Simulation summary

Ti2ZrCu4O8 [P2/m]
functional: r2SCAN meta-GGA
net magnetization: 0.00 μB per atom

InSbSiSe5 [P3m1]
functional: r²SCAN+rVV10
net magnetization: 0.00 μB per atom

RhBa3Se5 [P-62c]
functional: r2SCAN meta-GGA
net magnetization: 0.00 μB per atom

Mo5P3 [I4/mcm]
functional: r²SCAN+rVV10
net magnetization: 0.00 μB per atom